Simulation summary

Formula; Space group; Theory; Result
VIr₃; Pmmn, #59; r2SCAN; "Bader volume averaged over V sites 8.4 Å^3; Bader volume averaged over Ir sites 15.6 Å^3"
SmAg₂Si₂; I4/mmm, #139; r2SCAN; "Bader volume averaged over Sm sites 18.9 Å^3; Bader volume averaged over Ag sites 18.9 Å^3; Bader volume averaged over Si sites 18.5 Å^3"
YbIrF₇; P2₁, #4; r2SCAN; "Bader volume averaged over Yb sites 11.8 Å^3; Bader volume averaged over Ir sites 12.1 Å^3; Bader volume averaged over F sites 14.0 Å^3"
Na₂BiScS₄; P2/m, #10; r2SCAN; "Bader volume averaged over Na sites 9.4 Å^3; Bader volume averaged over Bi sites 20.9 Å^3; Bader volume averaged over Sc sites 10.5 Å^3; Bader volume averaged over S sites 31.6 Å^3"